Calculated properties

clean (111) facet of Pt, MoO2Cl2 adsorbed on a full inhibitor layer of (dimethylamino)trimethylsilane (bound by SiMe3(NMe2) → SiC5H14N* + ½ H2; 1.8 per nm²), surface cell area 1.67 nm² / r²SCAN+rVV10 / d(Cl_ads–Pt_surf), shortest: 3.28 angstrom / elevation of the precursor's Mo above the highest non-hydrogen atom of the undisturbed layer: 0.3 angstrom / Bader charge of the adsorbate: -0.34 e